Computed values

ZnScInO₄ [R3m], P = 4 GPa / rev-vdW-DF2 / electron effective mass: 0.27 m_0
M'-type TaLuO₄, ε_biax = +3% in the (001) plane / PBE / electron effective mass: 2.43 m_0
ordered Sn₀.₂Si₀.₈C [R3m] / PBEsol / electron effective mass: 0.34 m_0
matlockite (PbFCl) [P4/nmm], +3% biaxial strain in the (001) plane / GLLB-SC / electron effective mass: 0.51 m_0
MoWSe₃Te [Imm2] / PBE (remark: doubtful) / electron effective mass: 0.49 m_0
AsNbO₄ [Pnna] / PBE / electron effective mass: 1.08 m_0
TiO2 [P6222], +2% biaxial strain in the (10-10) plane, other dimensions held / PBE (remark: doubtful) / electron effective mass: 1.18 m_0; vs expt.: unstrained TiO2 (anatase, I41/amd): electron mass 1 m_e (single crystal)
W4SSe6Te [Cm] / GFN1-xTB (tight binding) (remark: doubtful) / electron effective mass: 0.60 m_0
GeSi₂O₆ [C2], ε_biax = +1.5% in the (010) plane / PBE / electron effective mass: 0.55 m_0
ZrGeO₄ [R3̄m] / r²SCAN / electron effective mass: 0.73 m_0
TlI, two-dimensional structure, +1% equibiaxial in-plane strain / r²SCAN / electron effective mass: 0.27 m_0
Ti₂SrBaO₆ [P4/mmm], +2.4% equibiaxial strain in (100), other strain components zero / revPBE / electron effective mass: 0.64 m_0
PdSrF₄ [I4/mcm] / revPBE / electron effective mass: 1.97 m_0
MgSn₅O₆ [P4mm] / r²SCAN+D3(BJ) / electron effective mass: 0.37 m_0
NbHf₂IrO₈ [Cmm2], +1.2% [100] uniaxial strain / LDA (remark: doubtful) / electron effective mass: 0.61 m_0
Al₃GaIn₂N₆ [Cm], -1.6% [010] uniaxial strain / PBEsol / electron effective mass: 0.19 m_0